Computed values

## manganese aluminate (MnAl₂O₄) (Imma)
r2SCAN+U results
electron occupation of the 3d subshell per manganese atom: 5.2
mean energy of the filled manganese 3d states measured from the valence band edge: -2.90 eV
electron occupation of the 3p subshell per aluminum atom: 0.7
mean energy of the filled aluminum 3p states measured from the valence band edge: -6.39 eV
electron occupation of the 2p subshell per oxygen atom: 5.2
mean energy of the filled oxygen 2p states measured from the valence band edge: -5.20 eV

## BiO₆Ru₂ (P3̄1m)
r2SCAN meta-GGA results
electron occupation of the 6s subshell per bismuth atom: 1.8
mean energy of the filled bismuth 6s states measured from the valence band edge: -9.23 eV
electron occupation of the 6p subshell per bismuth atom: 1.2
mean energy of the filled bismuth 6p states measured from the valence band edge: -5.18 eV
electron occupation of the 4d subshell per ruthenium atom: 5.8
mean energy of the filled ruthenium 4d states measured from the valence band edge: -4.08 eV

## Cu₄La₃O₂Sb₄ (I4/mmm)
r2SCAN meta-GGA results
electron occupation of the 5s subshell per antimony atom: 1.6
mean energy of the filled antimony 5s states measured from the Fermi level: -9.73 eV
electron occupation of the 5p subshell per antimony atom: 3.8
mean energy of the filled antimony 5p states measured from the Fermi level: -3.12 eV
electron occupation of the 2p subshell per oxygen atom: 4.7
mean energy of the filled oxygen 2p states measured from the Fermi level: -3.95 eV

## TaZn₆Zr (P4/mmm)
r2SCAN meta-GGA results
electron occupation of the 4d subshell per zirconium atom: 4.0
mean energy of the filled zirconium 4d states measured from the Fermi level: -1.56 eV
electron occupation of the 5d subshell per tantalum atom: 5.1
mean energy of the filled tantalum 5d states measured from the Fermi level: -1.70 eV
electron occupation of the 3d subshell per zinc atom: 9.9
mean energy of the filled zinc 3d states measured from the Fermi level: -7.09 eV

## BaLaO₆Pu (P3̄1c)
r2SCAN+U results
electron occupation of the 5p subshell per barium atom: 5.9
mean energy of the filled barium 5p states measured from the valence band edge: -10.40 eV
electron occupation of the 5d subshell per lanthanum atom: 1.1
mean energy of the filled lanthanum 5d states measured from the valence band edge: -2.13 eV
electron occupation of the 4f subshell per lanthanum atom: 0.2
mean energy of the filled lanthanum 4f states measured from the valence band edge: -1.18 eV

## I₇La₃Te (P3m1)
r2SCAN+rVV10 results
electron occupation of the 5d subshell per lanthanum atom: 1.8
electron occupation of the 4f subshell per lanthanum atom: 0.2
mean energy of the filled lanthanum 4f states measured from the valence band edge: -0.82 eV
electron occupation of the 5s subshell per tellurium atom: 1.8
mean energy of the filled tellurium 5s states measured from the valence band edge: -8.96 eV
electron occupation of the 5p subshell per tellurium atom: 4.5

## Ba2InNbO6 (P4/mmm)
r2SCAN meta-GGA results
electron occupation of the 4d subshell per niobium atom: 2.6
mean energy of the filled niobium 4d states measured from the valence band edge: -4.81 eV
electron occupation of the 2p subshell per oxygen atom: 5.1
mean energy of the filled oxygen 2p states measured from the valence band edge: -2.95 eV

## Cs2RbTlCl4 (P2/m)
r2SCAN+rVV10 results
electron occupation of the 6p subshell per thallium atom: 0.7
electron occupation of the 3p subshell per chlorine atom: 5.7
mean energy of the filled chlorine 3p states measured from the valence band edge: -1.25 eV